1. Zr4AuInN2 [P-6m2, #187]: MACE-MPA-0 (machine-learned potential) volume 17.1 Å³/atom
2. BaMg4Ge3 [P4/mmm, #123]: MS1 volume 23.5 Å³/atom
3. NaInP2Se3S3 [P1, #1]: rVV10 volume 24.5 Å³/atom
4. Bi2GeSb2Te7 [P-3m1]: r²SCAN+rVV10 volume 32.6 Å³/atom
5. HgBe4STe4 [R3m]: HSE06 volume 22.9 Å³/atom
6. CaAg2InS4 [I-42m, #121]: BEEF-vdW volume 23.1 Å³/atom
7. Ba2HfZrO6 [Fm-3m, #225], at p = 5 GPa: MS1 volume 14.3 Å³/atom
8. Sc2TiZnN [P4/mmm, #123]: r²SCAN+D3(BJ) volume 15.4 Å³/atom